| Crystal | System | Method | Shortest bond length Ir-Ir [Å] | Longest bond length Ir-Ir [Å] | Bond length Ir-S (to the adsorbate) [Å] |
|---|---|---|---|---|---|
| Ir(111)-(2×2)-O (θ = 1/4, fcc sites) | surface Ir atom (bonded to 9 Ir, and to S of the adsorbate; 1.1 Å below the adsorbate-free surface's top heavy atom) beside intact adsorbed MeSH, areal coverage of 0.98 per square nanometer | r2SCAN+rVV10 | 2.72 | 2.78 | 2.32 |